Calculated properties

reaction Ir(MeCp)(chd)(g) + 6 NH3(g) → Ir(s) + C6H6(g) + 6 HCN(g) + 21/2 H2(g), chd: 1,3-cyclohexadiene by CCSD(T) with measured sublimation enthalpies -> ΔHr at 298 K 9.83 eV
a-In–Ga–Zn–O with cation ratio In:Ga:Zn = 2:1:3, O atom (bonded to 1 In, 1 Ga and 2 Zn; 2.74 Å from the defect) at an O vacancy (charge +2; the missing O was bonded to 2 In and 1 Zn; nearest metals Zn at 2.4 Å, Zn at 2.6 Å, In at 2.7 Å, In at 3.0 Å and In at 3.1 Å) by r2SCAN meta-GGA (remark: not checked against measurements; a learned potential made the glass; without the cell's charged background, about 0.2 eV higher per unit of positive charge; with the core hole its sign may differ) -> initial-state ΔBE(O 1s) vs. the O mean in the defect-free film 0.64 eV, defect-induced initial-state shift in the O 1s binding energy of the same atom 0.15 eV
nitrogen in-diffusion at the stepped Ru(10-15) surface, most weakly bound N adatom at a coverage of 9.9 atoms/nm² (10 per cell), the rest remaining adsorbed, from its most stable surface site to its most stable subsurface site within 2.15 Å of the surface by BEEF-vdW + harmonic transition-state theory on rescaled rev-vdW-DF2 geometries and vibrations (remark: not checked against measurements; metastable, as a structure with two adatoms bonded lies lower; rough, as the saddle is mainly a motion of other atoms; the saddle leads to a state with another adatom moved) -> decadic logarithm of the 200 °C rate coefficient in s⁻¹ -3.0, decadic logarithm of the 300 °C rate coefficient in s⁻¹ -0.2, decadic logarithm of the 400 °C rate coefficient in s⁻¹ 1.8
hydroxylated bixbyite In₂O₃(111) substrate with 3.4 × 10¹⁴ bridging OH groups/cm², N atom (in C8H25HfN4; bonded to 2 C and Hf; one of 2 alike) of reacted Hf(NMe2)4 (turned into C8H25HfN4 (with H from the slab, on In and O)), adsorbate coverage of 0.56 per nm² by r2SCAN+rVV10 (remark: other products may be lower) -> r(N-C) 1.45 Å, r(N-Hf) 2.11 Å, vertical distance above the highest heavy atom of the adsorbate-free surface 3.1 Å
Al₂O₃/GaN(0001), N atom (bonded to 3 Ga at 1.84 to 1.87 Å; 2.0 Å from the defect's centre; 4.2 Å into the GaN from the interface at the Ga face (0001) of GaN) at a Ga vacancy (charge +2; spin moment 1 μB; 3.4 Å into the GaN from the interface at the Ga face (0001) of GaN) in a stack by PBEsol ΔSCF on HSE06 geometries (remark: atoms' shifts narrowly missed their lab check; one small model of the interface; the glass has partly ordered; the mean of any spin-split line; includes a wider rearrangement of the stack; atoms move off their sites; not converged with the cell's size) -> N 1s core-level shift (CLS) referenced to the same atom in the defect-free cell -1.17 eV
bilayer of GaSe-type GaInS2 (S-Ga-In-S from the bottom) on HfSe2 in AbC AccA stacking, stacking written from the bottom layer up, anion sites capitalized, lattice mismatch fully accommodated by strain by DFT-LDA (remark: not checked against measurements) -> VBM energy with the top-side vacuum level set to zero -5.902 eV, conduction band edge Ec relative to the vacuum level on the upper side -5.655 eV
sphalerite zinc telluride, complex of a hydrogen interstitial defect and a vacant tellurium site (Hᵢ–Va_Te), charge +1, C2v symmetry, local vibrational mode: the 3rd highest of 4 found about its light atoms, a bend or wag of H across its bonds to Zn and Zn by RPBE at r2SCAN's lattice -> harmonic wavenumber for a supercell of 64 lattice sites with single-k-point sampling 564 cm-1
a-In–Ga–Zn–O with cation ratio In:Ga:Zn = 3:1:1, O atom (bonded to 3 In; 2.77 Å from the defect) at an O vacancy holding one H (charge +1; as H on metal; the missing O was bonded to 1 In and 2 Ga; nearest metals Ga at 1.9 Å, Ga at 2.2 Å, In at 2.8 Å, In at 3.4 Å and In at 3.5 Å) by LAK on r2SCAN geometries (remark: such values missed their lab check; a learned potential made the glass) -> C_Q(¹⁷O) 4.67 MHz